First-principles data

Within r2SCAN, a W_Mo⁰ center in ordered W₀.₅Mo₀.₅Al [P4mm, no. 99] (supercell of 32 atoms) is found to have a mean outward shift of the defect site's first shell of neighbours of 0.002 Å and a largest shift of a host atom of 0.007 Å.

A V_Ga⁰ center (site 1 of 3) in In₃Ga₃Se₅Te [P3m1, no. 156] (supercell of 48 atoms) was studied in r2SCAN+D3(BJ), where its mean outward shift of the defect site's first shell of neighbours equals -0.542 Å and its largest shift of a host atom equals 1.007 Å.

Within r2SCAN+rVV10, a Co_Se⁰ center in CoSeBr [Pmmn, no. 59] (supercell of 24 atoms) is found to have a mean outward shift of the defect site's first shell of neighbours of 0.083 Å and a largest shift of a host atom of 0.226 Å.

A Se_Cd⁰ center (site 5 of 8) in ordered CdS₀.₂₅Se₀.₇₅ [Pm, no. 6] (supercell of 32 atoms) was studied in r2SCAN, where its mean outward shift of the defect site's first shell of neighbours equals 0.049 Å and its largest shift of a host atom equals 0.167 Å.